First-principles data

trigonal Ba3Au2Zn2As4 (space group P-3m1, trigonal), neutral arsenic vacancy defect (3-fold site), supercell of 33 atoms
functional: PBEsol0
remark: doubtful
theoretical maximum bandgap in the neighbourhood of the Fermi energy: 0.541 eV
theoretical energy gap between occupied and unoccupied states: 0.541 eV

tetragonal Cs3CdH5 (space group I4/mcm, tetragonal)
functional: N12-SX
theoretical maximum bandgap in the neighbourhood of the Fermi energy: 3.631 eV
theoretical energy gap between occupied and unoccupied states: 3.631 eV